First-principles data

Task: estimate the PBEsol result for Pb substituting for Ge in SrMgIrGe2 (I-4m2) (1 in 10).
Answer: substitutional energy 1.03 eV

Task: estimate the PET-OMat-S (machine-learned potential) result for Cu7Al6 (R-3m).
Answer: G_Hill 29.42 GPa, E_Hill 81.27 GPa, elastic stiffness coefficient c11 164.1 GPa, elastic stiffness coefficient c12 91.17 GPa, elastic stiffness coefficient c13 73.85 GPa and elastic stiffness coefficient c33 223.2 GPa